Calculated properties

crystal  space group  case  functional  remark  result  measured
ScZr2HgN  #123  -  r²SCAN  -  formation enthalpy -1.06 eV atom⁻¹  -
IrNi  #166  -  GGA-PBEsol  -  intrinsic resistivity at 300 K 10.2 uOhm cm  -
In3As2  #164  -  HSE03  without LO-TO splitting  top zone-centre optical mode 152 cm^-1  -
VIr2Ni2  #12  -  GGA-PBEsol  doubtful: the average over energy may be far from the value at the Fermi level itself, and can even change the other way  density of states within about 0.2 eV of the Fermi energy 1.285 states/eV per atom  -
NbSnPt2Se8  #10  -  r²SCAN+rVV10  -  average volume per atom 23.3 A^3/atom  -
Nb3W  Pm-3n  +1.12% shear strain between [001] and [110]  optB86b-vdW  -  density of states within about 0.2 eV of the Fermi energy 1.230 states/eV per atom; strain-induced change in total energy -0.048 meV/atom; shear stress -0.024 GPa  -
CsK2Ag3Sb2  #166  lattice fixed to that of RbK2Ag3Sb2  r²SCAN  -  low-frequency dielectric constant 11.1  -
Ca2Ir2GaSi  #99  -  PET-MAD-S 1.6 (machine-learned potential)  -  formation enthalpy -0.77 eV atom⁻¹  -
RuPdNi2  P4/mmm  on the lattice of MnPdNi2  HSE  doubtful: it relaxed to a cell whose proportions differ from the given one's by over 8%  calculated energy gap 0.00 eV  -
Sc2Ru4BCSi2  #38  -  PBEsol+DMFT  -  calculated energy gap 0.00 eV  -
HfZrRh2P2  #160  -  PET-MAD-S 1.6+D3(BJ) (machine-learned potential)  -  lowest optical phonon frequency at Γ (imaginary shown as negative) 79.23 cm^-1  -
LaPtGa  #194  -  SevenNet-l3i5 (machine-learned potential)  without LO-TO splitting  top zone-centre optical mode 171 cm^-1  -
Na2BaSrSb2  #115  -  HISS  -  lowest optical phonon frequency at Γ (imaginary shown as negative) 53.60 cm^-1  -
BaAu2SiTe3Se  P1  +1.6% uniaxial strain along [100]  HSE  -  lattice parameter a 7.141 Å; lattice parameter b 7.092 Å; c 6.994 Å; density 6.422 g/cc; average nearest-neighbor distance 2.576 Å; shortest Te–X distance (X in the first shell) 2.527 Å  -
In4GaP2Sb3  #160  -  BEEF-vdW  -  average volume per atom 31.6 A^3/atom  -
Ag2B2SeS3  #1  -  r²SCAN  -  average volume per atom 20.3 A^3/atom  -
IrGa2  #189  -  rev-vdW-DF2  -  density of states within about 0.2 eV of the Fermi energy 0.377 states/eV per atom  -
Sr4Ir4AlCdSi2  #107  -  optB88-vdW  -  density of states within about 0.4 eV of the Fermi energy 0.425 states/eV per atom  -
SnPtS2Te2  #10  uniaxial strain ε = -1.2% along [100]  r²SCAN+D3(BJ)  -  average volume per atom 25.6 A^3/atom  -
Ag2RaSiS4  I-42m  -  PET-MAD-S 1.6 (machine-learned potential)  -  average volume per atom 24.3 A^3/atom  -
SrSnN2  #122  -  RS-DDH  -  calculated min. direct gap 2.326 eV  -
BaAsSi  #187  -  GGA-PBEsol  -  bulk modulus B_0 47 GPa  -
diamond (C)  -  uniaxial strain ε = -2.4% along [111]  r²SCAN  -  low-frequency dielectric constant 5.8  unstrained C (diamond, Fd-3m): static permittivity = 5.6 (293 K)
Zr3S5Se  Cm  -  r²SCAN+rVV10  -  calculated energy gap 1.04 eV  -